gaseous GeH2(iPr), name: dihydrido(isopropyl)germanium
functional: ωB97M-V//ωB97X-D3(BJ)
change in the cation's energy on relaxing from the neutral's geometry: -0.86 eV
change in the anion's energy on relaxing from the neutral's geometry: -0.58 eV

clean Ru(0001), reaction Ru(tmm)(CO)3 → Ru(tmm)(CO)2* + CO* (Ru(tmm)(CO)3 = tricarbonyl(trimethylenemethane)ruthenium) at a full inhibitor layer of C6H6 (bound by C6H6 → C6H6*; 2.5 per nm²), 1.57 nm² of surface per supercell
functional: r2SCAN+rVV10
remark: includes a rearrangement of the surface; the inhibitors move aside, over an unknown barrier
Bader charge of the reacting C atom at the transition state: 0.56 e

gaseous Ni(CO)2(SMe2), name: dicarbonyl(dimethyl sulfide)nickel
functional: ωB97X-D3(BJ)
Ni-C distance (center to ligand): 1.779 Å
Ni-S distance: 2.193 Å
C-Ni-C angle: 122 degrees
C-Ni-S angle: 119 degrees

wurtzite Al₀.₆₇Sc₀.₃₃N alloyed with Mg and Si at 4.17% and 4.17% of the cation sites, respectively, no applied stress, one SQS realization with cell contents Al₂₈Sc₁₆Si₂Mg₂N₄₈
functional: r2SCAN+rVV10
remark: not checked against measurements
lattice constant a: 3.263 Å
lattice constant c: 5.008 Å